Calculated properties

r2SCAN + a Boltzmann size-effect model predicts that Cu$_{2}$CaSi$_{2}$ in I4/mmm (single-crystalline, (100) top surface, in-plane current with I ⟂ [010], specularity parameter p = 0 at all surfaces) (remark: not checked against measurements; its bulk resistivity comes from a calculation that missed its lab check) has a resistivity at 295 K for a film thickness of 5 nm of 14.3 μΩ·cm, a resistivity at 295 K for a film thickness of 10 nm of 10.9 μΩ·cm and a resistivity at 295 K for a film thickness of 20 nm of 8.93 μΩ·cm.
r2SCAN + a Boltzmann size-effect model predicts that InCuPt$_{2}$ in P4/mmm ((100) single crystal, transport along [001], fully diffuse surface scattering (p = 0)) (remark: not checked against measurements; its bulk resistivity comes from a calculation that missed its lab check) has a resistivity at 295 K for a film thickness of 5 nm of 14.3 μΩ·cm, a resistivity at 295 K for a film thickness of 10 nm of 10.1 μΩ·cm and a resistivity at 295 K for a film thickness of 20 nm of 7.65 μΩ·cm.